D024 ZrPd3, relaxed using the r2SCAN functional | PBEsol + Boltzmann transport with a constant mean free path (remark: the same calculation in r2SCAN missed its lab check; a component's sign depends on the scattering that is assumed) | initial slope dρ_H/dB of the ordinary Hall resistivity for B ∥ a at 295 K (negative if electron-like): -1.65 ×10⁻¹⁰ m³/C | ordinary weak-field Hall coefficient at 295 K with the field along the c axis (negative for electron-like carriers): 18.3 ×10⁻¹⁰ m³/C | 295 K ordinary Hall coeff. (low field, avg. over directions, − for electrons, + for holes): 5.01 ×10⁻¹⁰ m³/C
Ta2OsB2 [P4/mnc], relaxed using the r2SCAN functional | r²SCAN + Boltzmann transport with a constant mean free path (remark: this method missed its lab check; the mean Hall coefficient's sign depends on the scattering that is assumed; the bands' parts of the mean Hall coefficient nearly cancel, so unequal scattering could change even its sign) | initial slope dρ_H/dB of the ordinary Hall resistivity for B ∥ a at 295 K (negative if electron-like): 4.51 ×10⁻¹⁰ m³/C | ordinary weak-field Hall coefficient at 295 K with the field along the c axis (negative for electron-like carriers): -5.86 ×10⁻¹⁰ m³/C | 295 K ordinary Hall coeff. (low field, avg. over directions, − for electrons, + for holes): 1.05 ×10⁻¹⁰ m³/C
Sc3MgRu2 [P4/mmm], relaxed using the r2SCAN functional | r²SCAN + Boltzmann transport with a constant relaxation time (remark: this method missed its lab check on Hall coefficients for a constant mean free path) | initial slope dρ_H/dB of the ordinary Hall resistivity for B ∥ a at 295 K (negative if electron-like): 2.43 ×10⁻¹⁰ m³/C | ordinary weak-field Hall coefficient at 295 K with the field along the c axis (negative for electron-like carriers): 0.127 ×10⁻¹⁰ m³/C | 295 K ordinary Hall coeff. (low field, avg. over directions, − for electrons, + for holes): 1.66 ×10⁻¹⁰ m³/C
BaAg5 [P6/mmm], relaxed using the r2SCAN functional | PBEsol + Boltzmann transport with a constant relaxation time (remark: the same calculation in r2SCAN missed its lab check on Hall coefficients for a constant mean free path; a component's sign depends on the scattering that is assumed; so anisotropic that a polycrystal's value can lie far from the mean) | initial slope dρ_H/dB of the ordinary Hall resistivity for B ∥ a at 295 K (negative if electron-like): 0.635 ×10⁻¹⁰ m³/C | ordinary weak-field Hall coefficient at 295 K with the field along the c axis (negative for electron-like carriers): -5.24 ×10⁻¹⁰ m³/C | 295 K ordinary Hall coeff. (low field, avg. over directions, − for electrons, + for holes): -1.32 ×10⁻¹⁰ m³/C
α-lanthanum dicarbide, relaxed using the r2SCAN functional | r²SCAN + SOC + Boltzmann transport with a constant relaxation time (remark: the same calculation in r2SCAN missed its lab check on Hall coefficients for a constant mean free path) | initial slope dρ_H/dB of the ordinary Hall resistivity for B ∥ a at 295 K (negative if electron-like): -3.06 ×10⁻¹⁰ m³/C | ordinary weak-field Hall coefficient at 295 K with the field along the c axis (negative for electron-like carriers): -2.34 ×10⁻¹⁰ m³/C | 295 K ordinary Hall coeff. (low field, avg. over directions, − for electrons, + for holes): -2.82 ×10⁻¹⁰ m³/C
HfSb [Cmcm], r2SCAN structure, axes a < b < c | r²SCAN + Boltzmann transport with a constant relaxation time (remark: this method missed its lab check on Hall coefficients for a constant mean free path; the mean Hall coefficient's sign depends on the scattering that is assumed) | initial slope dρ_H/dB of the ordinary Hall resistivity for B ∥ a at 295 K (negative if electron-like): -3.32 ×10⁻¹⁰ m³/C | 295 K ordinary Hall coeff. (low field, B along b, − for electrons, + for holes): 5.47 ×10⁻¹⁰ m³/C | ordinary weak-field Hall coefficient at 295 K with the field along the c axis (negative for electron-like carriers): -4.28 ×10⁻¹⁰ m³/C | 295 K ordinary Hall coeff. (low field, avg. over directions, − for electrons, + for holes): -0.712 ×10⁻¹⁰ m³/C
γ2-CoZn13, r²SCAN geometry, cell setting with c < b < a | PBEsol + Boltzmann transport with a constant relaxation time (remark: the same calculation in r2SCAN missed its lab check on Hall coefficients for a constant mean free path) | 295 K ordinary Hall coeff. (low field, avg. over directions, − for electrons, + for holes): 2.31 ×10⁻¹⁰ m³/C
Pt7Cu [Fm-3m], relaxed using the r2SCAN functional | r²SCAN + SOC + Boltzmann transport with a constant relaxation time (remark: the same calculation in r2SCAN missed its lab check on Hall coefficients for a constant mean free path; the mean Hall coefficient's sign depends on the scattering that is assumed) | ordinary R_H at 295 K (low-field limit, negative if electron-like): 0.002 ×10⁻¹⁰ m³/C
La4C2Cl5 [Immm], structure optimized with r2SCAN, axes chosen so that c > b > a | r²SCAN + Boltzmann transport with a constant mean free path (remark: this method missed its lab check; without dispersion, so weakly bound layers or chains may lie too far apart; a component's sign depends on the scattering that is assumed; may not be converged; so anisotropic that a polycrystal's value can lie far from the mean; numerically unsure, as it hardly conducts in one direction) | initial slope dρ_H/dB of the ordinary Hall resistivity for B ∥ a at 295 K (negative if electron-like): 26.4 ×10⁻¹⁰ m³/C | 295 K ordinary Hall coeff. (low field, B along b, − for electrons, + for holes): -31.9 ×10⁻¹⁰ m³/C | ordinary weak-field Hall coefficient at 295 K with the field along the c axis (negative for electron-like carriers): -11.8 ×10⁻¹⁰ m³/C | 295 K ordinary Hall coeff. (low field, avg. over directions, − for electrons, + for holes): -5.75 ×10⁻¹⁰ m³/C
InTaS2 [P-6m2], relaxed using the r2SCAN functional | r²SCAN + SOC + Boltzmann transport with a constant relaxation time (remark: the same calculation in r2SCAN missed its lab check on Hall coefficients for a constant mean free path; a component's sign depends on the scattering that is assumed; so anisotropic that a polycrystal's value can lie far from the mean) | initial slope dρ_H/dB of the ordinary Hall resistivity for B ∥ a at 295 K (negative if electron-like): 3.49 ×10⁻¹⁰ m³/C | ordinary weak-field Hall coefficient at 295 K with the field along the c axis (negative for electron-like carriers): -0.255 ×10⁻¹⁰ m³/C | 295 K ordinary Hall coeff. (low field, avg. over directions, − for electrons, + for holes): 2.24 ×10⁻¹⁰ m³/C
B2 LuCd | PBEsol + Boltzmann transport with electron-phonon scattering (remark: the same calculation in r2SCAN missed its lab check on Hall coefficients for a constant mean free path; may not be converged) | ordinary R_H at 295 K (low-field limit, negative if electron-like): -0.147 ×10⁻¹⁰ m³/C | phonon-limited μ_H(295 K): 0.79 cm² V⁻¹ s⁻¹
rock-salt LuBi [Fm-3m], r2SCAN structure | r²SCAN + Boltzmann transport with a constant relaxation time (remark: this method missed its lab check on Hall coefficients for a constant mean free path; without dispersion, so weakly bound layers or chains may lie too far apart; the mean Hall coefficient's sign depends on the scattering that is assumed) | ordinary R_H at 295 K (low-field limit, negative if electron-like): 21.6 ×10⁻¹⁰ m³/C
NiSbSe [P213], r2SCAN structure | LAK + Boltzmann transport with a constant relaxation time (remark: the same calculation in r2SCAN missed its lab check on Hall coefficients for a constant mean free path; the mean Hall coefficient's sign depends on the scattering that is assumed) | ordinary R_H at 295 K (low-field limit, negative if electron-like): -6.23 ×10⁻¹⁰ m³/C
Pd2Tl [Pnma], r2SCAN structure, axes b < a < c | r²SCAN + SOC + Boltzmann transport with a constant mean free path (remark: the same calculation in r2SCAN missed its lab check; so anisotropic that a polycrystal's value can lie far from the mean) | initial slope dρ_H/dB of the ordinary Hall resistivity for B ∥ a at 295 K (negative if electron-like): 1.34 ×10⁻¹⁰ m³/C | 295 K ordinary Hall coeff. (low field, B along b, − for electrons, + for holes): -0.847 ×10⁻¹⁰ m³/C | ordinary weak-field Hall coefficient at 295 K with the field along the c axis (negative for electron-like carriers): 4.92 ×10⁻¹⁰ m³/C | 295 K ordinary Hall coeff. (low field, avg. over directions, − for electrons, + for holes): 1.81 ×10⁻¹⁰ m³/C
CaCdGe [P-62m], relaxed using the r2SCAN functional | LAK + Boltzmann transport with a constant mean free path (remark: the same calculation in r2SCAN missed its lab check; its Fermi surface is small, so slight doping could change this greatly; a component's sign depends on the scattering that is assumed) | initial slope dρ_H/dB of the ordinary Hall resistivity for B ∥ a at 295 K (negative if electron-like): 230 ×10⁻¹⁰ m³/C | ordinary weak-field Hall coefficient at 295 K with the field along the c axis (negative for electron-like carriers): -540 ×10⁻¹⁰ m³/C | 295 K ordinary Hall coeff. (low field, avg. over directions, − for electrons, + for holes): -26.5 ×10⁻¹⁰ m³/C
Li2PtSb [F-43m], relaxed using the r2SCAN functional | LAK + Boltzmann transport with a constant relaxation time (remark: the same calculation in r2SCAN missed its lab check on Hall coefficients for a constant mean free path) | ordinary R_H at 295 K (low-field limit, negative if electron-like): 2.32 ×10⁻¹⁰ m³/C